Simulation summary

| Compound | System | Functional | Remark | Transition level above valence band (+1/-1) [eV] | Transition level below conduction band (+1/-1) [eV] |
|---|---|---|---|---|---|
| a-La18.18O63.64Si18.18 | substitutional phosphorus impurity at the silicon site, ⟨…⟩ over sites | HSE06 | this method failed its lab check; a learned potential made the glass | 4.42 | 1.42 |